First-principles data

BaGeV2O8 (#12) by r²SCAN => electron density-of-states effective mass 9.5 m0, electron effective density of states (Nc) at room temperature 7.4e+20 cm⁻³, energy difference between the first and second conduction bands 0.32 eV, effective mass of a hole (m*h) 2.7 m0, density-of-states mass md* for holes 3.9 m0, effective valence band density of states (300 K) 1.9e+20 cm⁻³
BaNi (#194) by r²SCAN+rVV10 => Ba 5d contribution to N(EF) in states per eV per Ba atom 0.69, Ni 3d contribution to N(EF) in states per eV per Ni atom 0.36
Rb2CeUN4 (P2/m) by r²SCAN => elastic stiffness constant C44 23.1 GPa, elastic stiffness constant C55 20.1 GPa, elastic stiffness constant C66 45.6 GPa, elastic stiffness constant C15 3.2 GPa, elastic stiffness constant C25 -4.3 GPa, elastic stiffness constant C35 -1.6 GPa
TaPd7Pt4 (#2) by r²SCAN => density of states at the Fermi energy including spin-orbit interaction 0.85 per eV per atom
C6H8FeN8O2S2 (C2/c) by r²SCAN+rVV10 => elastic stiffness constant C11 50.8 GPa, elastic stiffness constant C12 25.4 GPa, elastic stiffness constant C13 14.8 GPa, elastic stiffness constant C22 26.5 GPa, elastic stiffness constant C23 16.3 GPa, elastic stiffness constant C33 29.3 GPa
K2HoScS4 (#10) by r²SCAN => me* along b 0.60 m0, electron m* at 2° relative to the a axis 0.78 m0, effective mass of electrons at an angle of 2° to the normal of the ab plane 1.1 m0
BaSr8Au4 (#12) by r²SCAN => magnitude of ms(Ba) with SOC 0.23 Bohr magnetons, spin contribution to the total magnetic moment with SOC 0.47 μB per formula unit
TeSe2 (#5) by r²SCAN+rVV10 => elastic stiffness constant C44 28.9 GPa, elastic stiffness constant C55 25.3 GPa, elastic stiffness constant C66 10.8 GPa, elastic stiffness constant C15 6.5 GPa, elastic stiffness constant C25 -8.5 GPa, elastic stiffness constant C35 2.6 GPa